Crystal	Symmetry	Case	Method	Computed band-gap energy [eV]
PdSnF6	R-3m, #166	using the PdPbF6 cell parameters	MS0	1.75
GeCl2 (germanium(II) chloride)	Pnma, #62	-	HSE06+D3	2.38